La2ZnPtO6 (P21/c) by DFT (PBEsol) → min. optical phonon freq. at Γ (imag. as negative) 73.18 cm^-1
Zr2NiZn3 (P63/mmc), (10-10) surface, 13.2 Å film by DFT (PBEsol) → vacuum work function 3.76 eV